Computed values

H₂ interstitial in amorphous InGaZnO₄, average over sites adjacent to voids; HSE06 hybrid DFT (remark: a learned potential made the glass; not checked against measurements); lowest activation energy Ea for single-step conversion of H₂ to an M–H/OH pair at net charge 0 0.50 eV; lowest single-hop diffusion barrier for H₂ (q = 0) 0.95 eV